We ran r2SCAN on ordered SrTa₀.₅Nb₀.₅F₇ in Pm (biaxially strained by -1.5% in the (001) plane) (remark: without LO-TO splitting) and found that its top optical phonon is 665 cm⁻¹.
We ran N12-SX on CdMn2SnO6 in R3 and found that its net moment is 0.80 μB per atom.
When LiCu3TiTe4 in P-43m is calculated with PBEsol, the lowest optical phonon at the zone centre (negative if imaginary) is 57.28 cm⁻¹, the mean electronic relative permittivity is 9.658, the long-wavelength refractive index (mean over directions) is 3.108 and the birefringence (extraordinary less ordinary index) is 0.000.
We ran PBEsol on niobium iridium germanide (NbIrGe) in P-6m2 and found that its density of states within about 0.2 eV of the Fermi level is 0.316 states/eV per atom, its mean Fermi velocity is 4.352 10⁵ m/s, its shear modulus (Hill average) is 106.2 GPa, its Young's modulus (Hill average) is 278.4 GPa, its elastic constant C11 is 427.1 GPa and its elastic constant C12 is 249.2 GPa.
When Ca3InO in Pm-3m is calculated with WC, the computed band gap is 0.00 eV.
When ordered Cd₀.₅Hg₀.₂₅Zn₀.₂₅Se in Pmm2 is calculated with HSE06, the lattice constant a is 4.260 Å, the lattice constant b is 8.538 Å, the lattice constant c is 6.054 Å, the density is 6.083 g/cm³, the mean distance to the nearest neighbour is 2.569 Å and the mean distance from Se to its 4 nearest neighbours is 2.617 Å.
We ran r2SCAN on ordered PbZr₀.₅Hf₀.₅O₃ in R3m and found that its energy of formation is -2.74 eV per atom.
When Au₂In intermetallic in Fd-3m is calculated with TPSS, the energy of formation is -0.05 eV per atom.
We ran HSE06 on zirconium titanium sulfide (Zr₂TiS₆) in C2/m (remark: doubtful: it includes the strain energy of another functional's geometry) and found that its energy of formation is -1.63 eV per atom.
When ordered Sc₀.₅In₀.₅N in R-3m (+1.5% biaxial (0001) strain at constant perpendicular cell length) is calculated with PBEsol, the mean distance to the nearest neighbour is 2.289 Å, the shortest distance from Sc to its first shell of neighbours is 2.256 Å and the longest distance from Sc to its first shell of neighbours is 2.289 Å.
When barium magnesium lanthanum oxide (BaMgLa₂O₅) in Immm is calculated with r2SCAN+D3(BJ)-ATM, the hole mass (harmonic mean over directions) is 2.036 m_e.
We ran HLE17 on CGe₂Pb₂Si₃ in C2 and found that its computed band gap is 0.00 eV.
When sodium indium bromide (Na₂In₃Br₅) in C2/m is calculated with PBEsol, the volume is 30.9 Å³ per atom.
When Al₄NAs₃ in Amm2 (biaxially strained by +2% in the (010) plane) is calculated with HSE06 (remark: without LO-TO splitting), the top optical phonon is 561 cm⁻¹.
We ran MACE-MPA-0 (machine-learned potential) on strontium lead tin oxide (Sr₂PbSnO) in P4/mmm and found that its bulk modulus is 47 GPa.
When Al₄NP₂Sb in P-4m2 is calculated with SevenNet-l3i5 (machine-learned potential), the elastic constant C44 is 37.96 GPa, the Poisson's ratio (Hill average) is 0.327, the Vickers hardness (empirical estimate) is 4.577 GPa, the longitudinal speed of sound in a polycrystal is 5.976 km/s, the transverse speed of sound in a polycrystal is 3.028 km/s and the elastic Debye temperature is 377.4 K.
We ran PBEsol on Ti₂Pt₃ intermetallic in I4/mmm and found that its lowest optical phonon at the zone centre (negative if imaginary) is 68.43 cm⁻¹.
We ran evGW0@r2SCAN on hafnium zirconium platinum sulfide (HfZrPtS₆) in Cm and found that its computed band gap is 2.15 eV.
We ran HSE06 on Ag₂HgGeSe₄ in I-42m and found that its computed smallest direct gap is 0.540 eV and its hole mass (harmonic mean over directions) is 0.175 m_e.
When MgTi₅ intermetallic in P-6m2 (at 15 GPa) is calculated with HSE03 (remark: without LO-TO splitting), the top optical phonon is 344 cm⁻¹.
When HfWCu intermetallic in P4/nmm is calculated with HSE06, the volume is 16.4 Å³ per atom.
When PbMgSSe in C2/m is calculated with HSE06, the volume is 29.0 Å³ per atom.
When silver lanthanum molybdate in I-4 (at 15 GPa) is calculated with r2SCAN, the change in volume is -12.63 %.
We ran r2SCAN on CoPdNi2 in R3m and found that its lowest optical phonon at the zone centre (negative if imaginary) is 74.47 cm⁻¹.
When TaMoRh₆ intermetallic in P-6m2 is calculated with PBEsol, the volume is 14.0 Å³ per atom.
When Ba2YLuO5 in P1 is calculated with B3LYP+SOC, the volume is 18.7 Å³ per atom.
When Sn2Si2Ge in R3m (-2.4% uniaxial strain along [0001], other dimensions held) is calculated with r2SCAN, the mean distance to the nearest neighbour is 2.482 Å, the shortest distance from Ge to its first shell of neighbours is 2.361 Å and the longest distance from Ge to its first shell of neighbours is 2.590 Å.
We ran HSE06 on ordered K₀.₅Na₀.₅SrBr₃ in R3 (remark: without LO-TO splitting) and found that its top optical phonon is 142 cm⁻¹.
We ran PBEsol on CsRbMg2Sb2 in P4mm and found that its elastic Debye temperature is 178.2 K.
When RbK2TlCl4 in P2/m is calculated with HSE06, the computed smallest direct gap is 5.191 eV, the shear modulus (Hill average) is 8.57 GPa, the Young's modulus (Hill average) is 22.00 GPa, the Poisson's ratio (Hill average) is 0.284, the longitudinal speed of sound in a polycrystal is 3.010 km/s and the transverse speed of sound in a polycrystal is 1.654 km/s.
When FeSi-type manganese monosilicide (biaxially strained by +1.5% in the (001) plane) is calculated with r2SCAN, the density is 5.706 g/cm³, the mean distance to the nearest neighbour is 2.333 Å, the shortest distance from Si to its first shell of neighbours is 2.333 Å, the longest distance from Si to its first shell of neighbours is 2.857 Å and the strain normal to the (001) plane is -0.820 %. As measured, unstrained MnSi (cubic, P213) has a density of 5.9 g/cm³.
We ran HSE06 on chalcopyrite CdSnAs2 in I-42d (+3% uniaxial strain along [110]) and found that its volume is 28.7 Å³ per atom.